Calculated properties

PET-OMat-S (machine-learned potential) predicts that MoN2Ta2W [P4mm, No. 99] has an excess enthalpy over a mechanical mixture of P4/nmm TaMoN and P4/nmm TaWN of -2.887 meV/atom.